DFT results

At the r2SCAN+rVV10 level, BaSrS2 in P4/mmm, #123 shows a nearest neighbours (Ba–S) of 3.11 Å and a nearest neighbours (Sr–S) of 3.11 Å.
At the r2SCAN level, Ti6PtSn in Pm-3, #200 shows a nearest neighbours (Ti–Ti) of 2.45 Å, a nearest neighbours (Ti–Pt) of 2.84 Å and a nearest neighbours (Ti–Sn) of 2.89 Å.
At the r2SCAN+rVV10 level, Tl2AgRuCl6 in C2/m, #12 shows a nearest neighbours (Ru–Cl) of 2.36 Å, a nearest neighbours (Ag–Cl) of 2.62 Å and a nearest neighbours (Tl–Cl) of 3.17 Å.
According to r2SCAN, Ni4Pt5 in I4/mmm, #139 has a nearest neighbours (Ni–Pt) of 2.63 Å and a nearest neighbours (Pt–Pt) of 2.63 Å.
According to r2SCAN, Ca3IrIn3Sn2 in P-62m, #189 has a nearest neighbours (Ir–In) of 2.86 Å, a nearest neighbours (In–Sn) of 2.99 Å and a nearest neighbours (Ca–Ir) of 3.03 Å.
According to r2SCAN, V12PdPt3 in Pmmm, #47 has a nearest neighbours (V–V) of 2.37 Å, a nearest neighbours (V–Pd) of 2.67 Å and a nearest neighbours (V–Pt) of 2.67 Å.
At the r2SCAN level, Y3RhSn2 in Pnma shows a nearest neighbours (Rh–Sn) of 2.73 Å and a nearest neighbours (Y–Rh) of 2.88 Å.
According to r2SCAN, Ba2Mg6Ga3 in P-62m, #189 has a nearest neighbours (Mg–Ga) of 2.74 Å and a nearest neighbours (Ba–Mg) of 3.57 Å.